1. H-covered Ge(111) with one adatom bound to each topmost Ge, etch step (*Ge)Ge(OH)3 + H2O(g) → *GeH + Ge(OH)4(g) (H2O breaking the last Ge-Ge back bond; once the site has reacted with 2 H2O), supercell cross-section 1.25 nm²: RPBE//r2SCAN+rVV10 (remark: r2SCAN+rVV10 missed its lab check on barriers; may include the relief of strain in an etched pit) backward barrier from the surface-bound products 1.63 eV
2. regular In–O bond near the Al<sub>2</sub>O<sub>3</sub>/cation-terminated In<sub>0.5</sub>Ga<sub>0.5</sub>As(001) interface, 0.5 Å into the amorphous Al2O3 from interface 1, the upper cation-terminated (001) face of In0.5Ga0.5As against Al2O3, total charge 0, reaction: In-O + H2O → In-OH + H-O: r2SCAN+rVV10 (remark: one path at one site in one model; the products have a lower arrangement; not checked against measurements) activation energy for the reverse reaction, E<sub>a</sub>,r 0.65 eV, energy of reaction (final minus initial state) -0.18 eV
3. (100) surface of Si<sub>0.5</sub>Ge<sub>0.5</sub> in the 2×1 reconstruction with one Cl at each end of every dimer, etch step (*Si)GeCl3 → *SiCl + GeCl2(g) (GeCl2 leaving; once the site has reacted with 2 HCl), on the Ge atom starting with three Ge–Cl bonds (2.15, 2.15, 2.15 Å) and one Ge–Si bond (2.43 Å), rupture of the 2.15 and 2.43 Å bonds, 1.22 nm² per cell: rev-vdW-DF2//r2SCAN+rVV10 (remark: r2SCAN+rVV10 missed its lab check on barriers; includes the strain of a crowded layer; may include the relief of strain in an etched pit; one random arrangement of the alloy) backward barrier from the surface-bound products 0.96 eV
4. a-SiO<sub>2</sub> with 4.1 surface OH sites per nm², etch step (*O)SiF3 + HF(g) + MeOH(g) → *OH + CH3OH(g) + SiF4(g) (HF breaking the last Si-O back bond, with MeOH as the proton's relay; once the site has reacted with 2 HF), Si center with bond distances of 1.56, 1.57 and 1.57 Å to F and 1.60 Å to O before reaction, 1.60 Å bond cleaved, 1.45 nm² simulation cell: HSE06-D3(BJ)//r2SCAN+rVV10 with a CCSD(T) cluster correction (remark: r2SCAN+rVV10 missed its lab check on barriers; a higher saddle may lie on the way; a lower path may exist; one patch of a glass that a learned potential made; one site of one small amorphous model; the saddle covers only a later part of the step; the saddle covers only part of the step; the surface is metastable, as it has a lower form) backward barrier from a reaction intermediate 0.64 eV
5. bare InAs(110), etch step *InBr + Br2(g) → *InBr-Br + Br (on 1 As), where Br is shared with In (Br2 splitting its Br-Br bond; once the site has reacted with 1 Br2), 1.57 nm² cell: r2SCAN+rVV10 (remark: not checked against measurements; a barrierless path may exist; a higher saddle may lie on the way; a lower path may exist; other bonds change too; the product isn't quite the equation's; the saddle covers only a later part of the step; the saddle covers only part of the step) backward reaction barrier 0.04 eV
6. hydroxylated anatase TiO2(001), with 4.7 terminal OH per nm², reaction O-H* + SiH(NMe2)3 → O-SiH(NMe2)2* + HNMe2 (first ligand exchange), 1.28 nm² cell: RPBE//r2SCAN+rVV10 (remark: r2SCAN+rVV10 missed its lab check on barriers; a barrierless path may exist; a higher saddle may lie on the way; a lower path may exist; the saddle covers only a later part of the step; the saddle covers only part of the step) backward barrier from the adsorbed products 0.52 eV
7. regular Al-O bond near the interface of Al<sub>2</sub>O<sub>3</sub> on Ge(001), 0.9 Å into the amorphous Al2O3 from interface 1, the upper (001) face of Ge against Al2O3, total charge 0, reaction: Al-O + HF → Al-F + H-O: HISS (remark: one path at one site in one model; a route with other bond changes is lower; the end is hardly a minimum; not checked against measurements) activation energy for the reverse reaction, E<sub>a</sub>,r 0.03 eV
8. bare GaAs(110), etch step *AsH2 + *AsH → *As + AsH3(g) (AsH3 forming from AsH2 and a neighbouring AsH; once the site has reacted with 3 HF), 1.35 nm² cell: rev-vdW-DF2//r2SCAN+rVV10 (remark: not checked against measurements; a higher saddle may lie on the way; the initial surface may have a lower form; the product's form varies between like surfaces; the reference surface relaxed to a lower form; the saddle covers only a later part of the step; the saddle covers only part of the step) backward barrier from the surface-bound products 1.13 eV
9. an N vacancy near the interface of Si3N4 on the polar faces of Al0.25Ga0.75N, 1.4 Å into the amorphous Si3N4 from interface 2, the N face, (000-1), of Al0.25Ga0.75N against Si3N4, total charge +1, reaction: the N vacancy + H2 → 2 H on its cations: HSE06 (remark: one path at one site in one model; the bonds that change differ from those named; not checked against measurements) activation energy for the reverse reaction, E<sub>a</sub>,r 1.17 eV
10. Ge3≡Ge• dangling bond near the GeO<sub>2</sub>/Ge(001) interface, 1.5 Å into the Ge from interface 2, total charge 0, reaction: Ge-H + H2O → Ge-OH + H2: HISS (remark: one path at one site in one model; the products have a lower arrangement; not checked against measurements) activation energy for the reverse reaction, E<sub>a</sub>,r 1.76 eV, energy of reaction (final minus initial state) 0.41 eV
11. O3≡Si• dangling bond near the SiO<sub>2</sub>/Si<sub>0.75</sub>Ge<sub>0.25</sub>(110) interface, with the Si<sub>0.75</sub>Ge<sub>0.25</sub> pseudomorphically strained to Si, 4.3 Å into the amorphous SiO2 from interface 2, total charge 0, reaction: Si-H + HF → Si-F + H2: r²SCAN (remark: one path at one site in one model; the products have a lower arrangement; not checked against measurements) activation energy for the reverse reaction, E<sub>a</sub>,r 2.45 eV, energy of reaction (final minus initial state) -0.88 eV
12. bare monoclinic WO3(001), etch step HF(g) → F (on 1 W) + H (on 1 O) (HF splitting its H-F bond, starting over W and O), 1.08 nm² cell: ωB97M-V//r2SCAN+rVV10 (remark: not checked against measurements; the product is barely a minimum) backward reaction barrier 0.04 eV
13. β-Si<sub>3</sub>N<sub>4</sub> (0001) surface with NH<sub>2</sub> and NH densities of 6.0 and 6.0 nm⁻², respectively, reaction N-MoF5* + N2H4 → N-MoF4(NHNH2)* + HF (co-reactant's ligand exchange; following N-H* + MoF6 → N-MoF5* + HF; the grafted Mo is bonded to one N of the surface; one surface proton has also moved), periodic surface cell, 1.50 nm²: HSE06-D3(BJ)//r2SCAN+rVV10 (remark: r2SCAN+rVV10 missed its lab check on barriers; a higher saddle may lie on the way; the saddle covers only a later part of the step; the saddle covers only part of the step) backward barrier from the adsorbed products 0.53 eV
14. a Ge dangling bond (backed by two Si and one Ge) near the interface of SiO2 on relaxed Si0.5Ge0.5(001), 0.5 Å into the Si0.5Ge0.5 from interface 2, total charge 0, reaction: Ge-H + HCl → Ge-Cl + H2: r²SCAN (remark: one path at one site in one model; not checked against measurements) activation energy for the reverse reaction, E<sub>a</sub>,r 1.11 eV
15. Si(111) with every top Si atom bearing a single Cl, etch step Cl(g) → Cl (on the site's own Si), with the surface's Si-Si and Si-Si (the named bond) parted, and Si-Cl formed (the first reaction of Cl• near the Si-Si back bond of (*Si)2SiCl2; once the site has reacted with 1 Cl2), 1.15 nm^2 surface supercell: HSE06-D3(BJ)//r2SCAN+rVV10 (remark: this method missed its lab check on barriers; an adsorbed atom starts beneath the surface; another bond may react more easily; includes the strain of a crowded layer; its electronic state is in doubt; semilocal DFT tends to lower or remove radicals' barriers) backward reaction barrier 2.43 eV
16. bare m-HfO<sub>2</sub>(001) surface, etch step Br2(g) → Br (on 1 Hf and 1 O) + Br (on 2 Hf), with the surface's Hf-O formed, and Hf-O parted (Br2 breaking its Br-Br bond), 1.06 nm^2 surface supercell: rev-vdW-DF2//r2SCAN+rVV10 (remark: not checked against measurements; a higher saddle may lie on the way; the saddle covers only a later part of the step; the saddle covers only part of the step; the surface is metastable, as it has a lower form) backward reaction barrier 0.39 eV
17. near-interface Si dangling bond (back bonds: 2 Si, 1 O) in HfO<sub>2</sub> on Si(001), 0.4 Å into the Si from interface 1, the upper (001) face of Si against HfO2, total charge 0, reaction: Si-H + H2O → Si-OH + H2: r2SCAN+rVV10 (remark: one path at one site in one model; more than one step, with one saddle converged; not checked against measurements) activation energy for the reverse reaction, E<sub>a</sub>,r 2.05 eV
18. bare (110)-oriented In<sub>0.5</sub>Ga<sub>0.5</sub>As substrate, etch step *AsH2 + *AsH → *As + AsH3(g) (AsH3 forming from AsH2 and a neighbouring AsH; once the site has reacted with 3 HBr), supercell cross-section 1.46 nm²: RPBE//r2SCAN+rVV10 (remark: not checked against measurements; a higher saddle may lie on the way; the alloy is an ordered stand-in; the initial surface may have a lower form; the product's form varies between like surfaces) backward barrier from the surface-bound products 0.77 eV
19. GaP (110) surface, no adsorbates, etch step *GaCl + HCl(g) → *GaCl-Cl + H (on 1 P), where Cl is shared with Ga (HCl splitting its H-Cl bond; once the site has reacted with 1 HCl), 1.25 nm^2 surface supercell: RPBE//r2SCAN+rVV10 (remark: not checked against measurements; a higher saddle may lie on the way; the saddle covers only a later part of the step; the saddle covers only part of the step) backward reaction barrier 0.09 eV
20. hydroxylated ZnO (wurtzite) (0001), 5.6 bridging OH/nm^2, reaction OH* + EtOH → OEt* + H2O (surface group's replacement), periodic surface cell, 1.08 nm²: ωB97M-V//r2SCAN+rVV10 (remark: not checked against measurements; a barrierless path may exist; a higher saddle may lie on the way; a lower path may exist; the polar slab has an unscreened field; the product isn't quite the equation's; the saddle covers only a later part of the step; the saddle covers only part of the step) backward barrier from the adsorbed products 0.03 eV
21. hydroxylated h-La<sub>2</sub>O<sub>3</sub>(0001) with 10.0 OH/nm², reaction OH* + phenol → OPh* + H2O (surface group's replacement), periodic surface cell, 1.20 nm²: rev-vdW-DF2//r2SCAN+rVV10 (remark: not checked against measurements; a barrierless path may exist; a higher saddle may lie on the way; the product isn't quite the equation's; the saddle covers only a later part of the step; the saddle covers only part of the step) E<sub>a</sub>,rev (largest minimum-to-saddle rise) 0.11 eV
22. an O vacancy near the interface of amorphous Al2O3 on ZnO(11-20), 2.1 Å into the amorphous Al2O3 from interface 1, total charge +2, reaction: H in the O vacancy + H on a nearby anion → the vacancy + H2: HISS (remark: one path at one site in one model; only one step of a longer route, starting from an intermediate; not checked against measurements) activation energy for the reverse reaction, E<sub>a</sub>,r 0.50 eV
23. hydroxylated monoclinic ZrO2(-111), with 4.5 bridging OH per nm², reaction O-H* + ZrCp(NMe2)3 → O-Zr(NMe2)3* + CpH (first ligand exchange), 1.33 nm² cell: RPBE//r2SCAN+rVV10 (remark: r2SCAN+rVV10 missed its lab check on barriers; a higher saddle may lie on the way; the saddle covers only a later part of the step; the saddle covers only part of the step) backward barrier from the adsorbed products 1.00 eV
24. intact Si–O bond near the interface between Si<sub>4</sub>O<sub>5</sub>N<sub>2</sub> and Si(001), 1.4 Å into the amorphous Si4O5N2 from interface 1, total charge 0, reaction: among the atoms of Si-O + H2, a step that breaks H-H and forms Si-H and O-H: RPBE (remark: one path at one site in one model; a more direct path may be much lower; the products have a lower arrangement; not checked against measurements) activation energy for the reverse reaction, E<sub>a</sub>,r 0.98 eV